First-principles data

| Formula | System | Method | Remark | Binding energy against dissociation into 2 free H atoms (positive = bound), with charge +1 conserved [eV] |
|---|---|---|---|---|
| Ga vacancy with added 2 H near the interface of SiO2 on the polar faces of GaN | 3.3 Å inside GaN from interface 1, SiO₂/GaN on the (0001) Ga face | HISS | one site in one model; a broken-symmetry spin state; not checked against measurements | 9.46 |